At the Tersoff (force field) level, SiO₂ [No. 46] (+1% (001) biaxial strain) shows an energy relative to the unstrained cell of 1.484 meV/atom and a mean in-plane stress, positive in tension of 1.266 GPa.
According to LDA, SnSi₃ [No. 42] (uniaxial strain ∥ [001]: +1%) has an energy relative to the unstrained cell of 0.690 meV/atom and a uniaxial stress, positive in tension of 0.905 GPa.
At the PET-OMAD-S (machine-learned potential) level, BaAlSi [No. 187] (-1% (0001) biaxial strain) shows an energy relative to the unstrained cell of 2.145 meV/atom and a mean in-plane stress, positive in tension of -1.330 GPa.
According to EAM (force field), Co3Pt2Ni3 [P-4m2] (+1% biaxial strain in the (001) plane) has an energy relative to the unstrained cell of 1.072 meV/atom and a mean in-plane stress, positive in tension of 1.441 GPa.
At the PBEsol level, K2SnGeCl6 [Pm] (+0.75% biaxial strain in the (100) plane) shows an energy relative to the unstrained cell of 0.038 meV/atom and a mean in-plane stress, positive in tension of 0.120 GPa.
At the MACE-MPA-0 (machine-learned potential) level, NiCuAl₂ [No. 123] (+0.5% (100) biaxial strain) shows an energy relative to the unstrained cell of 0.229 meV/atom and a mean in-plane stress, positive in tension of 0.595 GPa.
According to PET-OMat-S (machine-learned potential), KLaTi2O6 [P4/mmm] (-2.4% biaxial strain in the (001) plane) has an energy relative to the unstrained cell of 14.33 meV/atom and a mean in-plane stress, positive in tension of -8.076 GPa.
At the PBE level, In₂GaAlN₄ [No. 7] (+0.8% (001) biaxial strain) shows an energy relative to the unstrained cell of 1.750 meV/atom and a mean in-plane stress, positive in tension of 2.580 GPa.
According to Tersoff (force field), Ge-III (uniaxial strain ∥ [110]: +2.4%) has an energy relative to the unstrained cell of 2.567 meV/atom and a uniaxial stress, positive in tension of 1.595 GPa.
At the PBE level, Cs₄HgCdTe₂ [No. 166] (-1% (0001) biaxial strain) shows an energy relative to the unstrained cell of 0.861 meV/atom and a mean in-plane stress, positive in tension of -0.256 GPa.
According to PET-OMat-S (machine-learned potential), Pd₂Ag₇Cu₃Sn₄ [No. 6] ([001] axis strained by -3.6%, remaining dimensions unchanged) has an energy relative to the unstrained cell of 8.444 meV/atom and a uniaxial stress, positive in tension of -4.507 GPa.
At the MACE-MPA-0 (machine-learned potential) level, pyrochlore Lu₂Ti₂O₇ [No. 227] (under biaxial strain of -3% in the (001) plane, other dimensions fixed) shows an energy relative to the unstrained cell of 32.77 meV/atom and a mean in-plane stress, positive in tension of -16.25 GPa.